1. Mg6Sb3As (Cm): LDA E_mix (ref. Mg3Sb2 and Mg3As2, both P-3m1) 14.15 meV atom⁻¹
2. Mg3SbAs (C2/m): PET-OMAD-S (machine-learned potential) (remark: doubtful: the cell and its end members may not have kept one structure) E_mix (ref. Mg3Sb2 and Mg3As2, both P-3m1) 18.64 meV atom⁻¹